Calculated properties

rev-vdW-DF2 run on the reaction CH2CHCH* + O* → CH2CHC* + OH* on Ru(0001) (remark: this method missed its lab check) finished: activation barrier from the separately adsorbed reactants = 1.42 eV
optB88-vdW//rev-vdW-DF2 run on MoO2I2 + Al → MoO2I + AlI reaction with all species adsorbed on Mo(110) (remark: the same calculation in rev-vdW-DF2 missed its lab check) finished: activation barrier from the separately adsorbed reactants = 0.71 eV